First-principles data

Q: What does r2SCAN+rVV10 give for the etch step (*O)2SiF2 + HCl(g) + H2O(g) → (*O)SiClF2 + *OH + H2O(g) (HCl breaking the Si-O back bond, with H2O as the proton's relay; once the site has reacted with 1 HF) on amorphous SiO2 with 4.1 OH per nm² (at a site where one Si atom starts bonded to F at 1.57, F at 1.58, O at 1.59, O at 1.61 Å, 1.45 nm² cell) (remark: one patch of a glass that a learned potential made; one site of one small amorphous model; the surface is metastable, as it has a lower form)?
A: The ΔE_ZPE for the barrier measured from the adsorbed state is 0.06 eV, the ΔZPE of the transition state relative to the separated reactants is 0.20 eV, the zero-point vibrational energy correction to the coadsorption energy of both reactants before reaction is 0.14 eV and the zero-point energy correction to the reaction energy, from separated reactants to separated products is 0.12 eV.

Task: estimate the r2SCAN+rVV10 result for the etch step (*Si)SiF3 + *Si-F → *Si-*Si + SiF4(g) (SiF4 leaving, with a neighbour's F; once the site has reacted with 2 F2) on F-terminated Si(110) (one F per surface Si atom) (1.25 nm² cell) (remark: the saddle covers only a later part of the step).
Answer: zero-point correction to the activation barrier -0.02 eV